Computed values

Within r2SCAN, GdCoSi₃ (space group Fmm2) is found to have a magnetization M of 1.4 Bohr magnetons per atom.
A neutral Ag vacancy (8-fold site) in Mg5Ag4Cu (space group P4/mmm) (40-atom cell, from the pure elements) was studied in MACE-MPA-0 (machine-learned potential), where its defect formation enthalpy ΔHf equals 0.8 eV.
Within r2SCAN, a neutral Al self-interstitial in In₂Al₄P₅Sb (space group P3m1) (supercell size: 36 atoms) (remark: doubtful: the moment doesn't fit the electron count, so bands are partly filled on this k-mesh) is found to have a net spin magnetisation per cell of 0.556 μB and a largest local spin magnetic moment μ_spin of 0.049 μB.
Within AM05, a Rb₂PdH₄(100) slab (space group I4/mmm) (6.0 Å slab) (remark: doubtful: it includes the strain energy of another functional's geometry) is found to have a surface energy σ of 0.2 J m⁻².
A neutral interstitial Cu atom in Y₂CS (space group R-3m) (supercell size: 28 atoms, reference: pure elements) was studied in PET-OMat-S (machine-learned potential), where its defect formation enthalpy ΔHf equals 2.1 eV.
a Cd₂Hg₂ZnSe₅(100) slab (space group I-4m2) (4.2 Å slab) was studied in HISS, where its electron affinity (EA) equals 3.7 eV.
a MgCd₂SSe₂(100) slab (space group Cmc2₁) (18.9 Å slab) was studied in HSE03, where its calculated minimum direct band gap equals 2.519 eV.
A (110) film of BaPdTe (about 11 Å thick (on the ordered crystal's own axes)) was studied in HISS, where its calculated band-gap energy equals 1.3 eV.